Al2O3: α-Al2O3 with 1 O and 1 H added, in charge state −1, structure c96ad6 / our DFT code (PBEsol) / ΔE vs. initial structure: -1.26 eV
CsFe(CN)3 (Fm-3m) / HSE06 / theoretical band-gap energy: 5.10 eV
SiO2 molecular sieve with the ATO structure at 8 bar and 310 K, single-component Xe / VASP (PBE-D3) / intracrystalline diffusion barrier: 0.713 RT / log10 of the Henry's law constant in mmol/(g bar): 1.97
Th2NiC2 (I4/mmm), (110) surface / RPBE / RPBE-calculated nitrogen adsorption energy ΔE_N*: -0.64 eV
GaAs: GaAs with 1 Te added and 3 As removed, in charge state −1, structure ff48ef / r2SCAN / ΔE vs. initial structure: -1.96 eV
Cs2SnO2 (P21/m) / vdW-DF-cx / calculated density: 4.97 g/cc / formation energy with respect to competing phases: 26 meV atom⁻¹
cubic TiP2O7 (Pa-3) / DD-r²SCANH / theoretical band-gap energy: 6.05 eV
LaNiP (P6_3/mmc) / r2SCAN / E_f: -1.28 eV atom⁻¹
Nb-doped (10^20.65 cm⁻³) WS2 alloyed with 5% WSe2 and grown at 1100 °C with an anion share of 0.8 / HSE06 with PBEsol spin-orbit shift / acceptor ionisation energy: 0.176 eV
Tl3AlF6 (C2/m), (001) surface / r²SCAN+rVV10 / ionisation energy: 6.31 eV
hafnium on fourteen monolayers of aluminum nitride on GaN at a strain of −0.6% with indium in atomic plane 2 of the channel / our DFT code (LDA) (remark: planes in order from the GaN) / areal carrier density: 52.4 10¹²/cm² / minimum intralayer buckling δ_min of the nitride planes: 0.54 angstrom / depth of the 2DEG in the channel: 3.31 angstrom / subband splitting energy: 0.976 eV
HfIrGe (Pnma) / r2SCAN / calculated density: 14.94 g/cc / formation energy with respect to competing phases: -85 meV atom⁻¹ / E_coh: 6.68 eV atom⁻¹ / density of states at the Fermi energy: 0.58 per eV per atom